First-principles data

At the r2SCAN meta-GGA level, NaLaYAl7C7 (#156) shows a total magnetic moment per atom of 0.00 μB/atom.